Simulation summary

1. gaseous Ti(C5Me5)(OEt)3: PBE0-D3(BJ) shortest Ti-C distance, centre to ligand 2.353 Å, longest Ti–C distance from central atom to ligand 2.406 Å, shortest Ti-O distance, centre to ligand 1.793 Å, longest Ti–O distance from central atom to ligand 1.843 Å, IAO atomic charge at the Ti center 1.43 e, Q_Bader of the central Ti 2.17 e
2. amorphous In-Ga-Zn oxide (In:Ga:Zn = 2:1:1), In atom (bonded to 5 O and 1 H; to 5 O without the defect; 1.82 Å from the defect) at an O vacancy holding one H (charge +1; as H on metal; the missing O was bonded to 1 In, 1 Ga and 2 Zn; nearest metals In at 1.9 Å, Zn at 2.0 Å, Zn at 2.1 Å, Ga at 2.2 Å and Ga at 3.6 Å): LAK on r2SCAN geometries (remark: such values missed their lab check, which had only other elements; a learned potential made the glass) indium-115 quadrupolar coupling C_Q -299 MHz
3. Cr–Se pair (neutral atoms, isolated), lowest-lying electronic state obtained: scalar-relativistic r2SCAN highest occupied molecular orbital energy at a separation of 0.6 Å -4.38 eV, highest occupied molecular orbital energy at a separation of 0.7 Å -3.49 eV, highest occupied molecular orbital energy at a separation of 0.8 Å -4.12 eV, highest occupied molecular orbital energy at a separation of 0.9 Å -4.23 eV, highest occupied molecular orbital energy at a separation of 1 Å -4.40 eV, highest occupied molecular orbital energy at a separation of 1.1 Å -4.83 eV
4. gas-phase reaction TiHI3 → TiI2 + HI: ωB97M(2)//PBE0-D3(BJ) (remark: not checked against measurements) ΔrH(298 K) 210.1 kJ mol⁻¹